formula  symmetry  case  theory  remark  result
4H-SiC  P63mc  S on C's site next to Ti on Si's site, 4H polytype, charge +1, spin 1/2, on the quasi-cubic site of C and the quasi-cubic site of Si, about Cs symmetry, nucleus: Si with 4 C at 1.84 to 1.94 Å, 2.7 Å from the atom with the most spin, mean of 2 alike  r2SCAN on HSE06 geometries  not fully relaxed  ∫(ρ↑ − ρ↓) dV over the atom's Voronoi cell 0.020 electrons
baddeleyite-type hafnium dioxide  -  pair made of Ti on the Hf site and Y on the Hf site, charge 0, spin 1/2, about C1 symmetry, nucleus: Hf with 7 O at 2.00 to 2.30 Å, 2.17 Å from the atom with the most spin  r2SCAN on HSE06 geometries  a lower, rearranged state exists  ∫(ρ↑ − ρ↓) dV over the atom's Voronoi cell -0.012 electrons
m-zirconium oxide  -  pair made of C on the O site and Sr on the Zr site, charge -1, spin 1/2, on the O site with 3 Zr at a mean 2.09 Å, about C1 symmetry, nucleus: Zr with 7 O at 2.05 to 2.27 Å, 3.13 Å from the atom with the most spin  r2SCAN on HSE06 geometries  -  ∫(ρ↑ − ρ↓) dV over the atom's Voronoi cell 0.013 electrons
diamond cubic silicon  Fd-3m  pair made of a substitutional S dopant and a substitutional Se dopant, charge +1, spin 1/2, about C3v symmetry, nucleus: Si with 4 Si at 2.35 to 2.36 Å, 3.86 Å from the atom with the most spin, mean of 3 alike  r2SCAN on HSE06 geometries  probably depends on the cell's size; sensitive to the k-mesh  ∫(ρ↑ − ρ↓) dV over the atom's Voronoi cell 0.006 electrons
HfZrO4  Pc  Ti on Hf's site next to interstitial H, polar orthorhombic phase, Hf and Zr in alternate (001) planes, charge 0, spin 1/2, about C1 symmetry, nucleus: Zr with 7 O at 2.04 to 2.26 Å, 3.33 Å from the atom with the most spin  DD-PBE0 on HSE06 geometries  -  ∫(ρ↑ − ρ↓) dV over the atom's Voronoi cell 0.003 electrons
alpha-quartz silicon dioxide  -  pair made of Hf on the Si site and Hf on the Si site, charge +1, spin 1/2, about C1 symmetry, nucleus: Si with 4 O at 1.59 to 1.63 Å, 3.53 Å from the atom with the most spin  r2SCAN on HSE06 geometries  -  ∫(ρ↑ − ρ↓) dV over the atom's Voronoi cell 0.000 electrons
monoclinic gallia  -  Sr on the Ga site, charge 0, spin 1/2, on the Ga site with 6 O at a mean 2.00 Å, about C1 symmetry, nucleus: Ga with 6 O at 1.93 to 2.09 Å, 2.09 Å from the atom with the most spin  PBEsol on HSE06 geometries  a lower, rearranged state exists  ∫(ρ↑ − ρ↓) dV over the atom's Voronoi cell -0.002 electrons
InGaZnO<sub>4</sub> (IGZO)  P2/m  Co on the Ga site, Ga and Zn ordered in rows, charge -1, spin 3/2, about Cs symmetry, nucleus: Co with 5 O at 2.00 to 2.26 Å, part of the defect and with the most spin  DD-PBE0 on HSE06 geometries  -  ∫(ρ↑ − ρ↓) dV over the atom's Voronoi cell 2.741 electrons
hexagonal gallium(III) nitride  -  pair made of F on the N site and Fe on the Ga site, charge +1, spin 2, about Cs symmetry, nucleus: Fe with 3 N at 1.94 to 1.95 Å, part of the defect and with the most spin  r2SCAN on HSE06 geometries  -  ∫(ρ↑ − ρ↓) dV over the atom's Voronoi cell 3.556 electrons
zinc blende Si<sub>0.5</sub>Ge<sub>0.5</sub>  F-43m  vanadium interstitial, an ordered alloy, charge +1, spin 2, about Td symmetry, nucleus: Si with 4 Ge at 2.38 to 2.46 Å and 1 V at 2.51 Å, 2.51 Å from the atom with the most spin, mean of 4 alike  DFT-HSE06  the ground state is unsure; a mean over unlike nuclei or directions  ∫(ρ↑ − ρ↓) dV over the atom's Voronoi cell 0.078 electrons; PAW-sphere s spin population of the atom -0.005 electrons; atomic p spin population ρ<sub>p</sub> (PAW sphere) 0.003 electrons; d-orbital spin population in the atom's PAW sphere 0.012 electrons
rutile SnO2  P42/mnm  Mn on Sn's site, charge -1, spin 2, about C2h symmetry, nucleus: Sn with 6 O at 2.04 to 2.08 Å, 3.69 Å from the atom with the most spin, mean of 4 alike  DFT-HSE06  -  ∫(ρ↑ − ρ↓) dV over the atom's Voronoi cell 0.003 electrons; PAW-sphere s spin population of the atom 0.002 electrons; atomic p spin population ρ<sub>p</sub> (PAW sphere) 0.001 electrons
hexagonal lanthanum(III) oxide  -  pair made of Y on the La site and a missing O atom, charge +1, spin 1/2, on the O site with 6 La at a mean 2.73 Å, about Cs symmetry, nucleus: La with 7 O at 2.35 to 2.78 Å, 6.14 Å from the atom with the most spin, mean of 2 alike  PBEsol on HSE06 geometries  -  ∫(ρ↑ − ρ↓) dV over the atom's Voronoi cell 0.002 electrons